DFT results

The Nb-P pair (Nb_W–P_Se) in 2H-WSe₂ (2H, expt. lattice, 0 charge state) was studied in r²SCAN (remark: such values missed their lab check, which had only other elements), where its initial-state Se 3d binding-energy shift from the perfect crystal (mean over 2 atoms 4.2 Å from the defect's centre) equals -0.10 eV, its initial-state W 4f binding-energy shift from the perfect crystal (mean over 2 atoms 4.2 Å from the defect's centre) equals -0.14 eV and its initial-state Se 3d binding-energy shift from the perfect crystal (one atom 4.8 Å from the defect's centre) equals -0.15 eV.